Calculated properties

PW91 gives Bi substituting for Ge (next to 5 Ge and 5 W) in WGeSi in Amm2 (1 in 8) an electronic density of states near the Fermi level (within about 0.4 eV) of 0.235 states/eV per atom. DFT (PBEsol) gives the Si_P defect in B3N2P in P3m1, No. 156 (1 in 4) an electronic density of states near the Fermi level (within about 0.4 eV) of 0.086 states/eV per atom.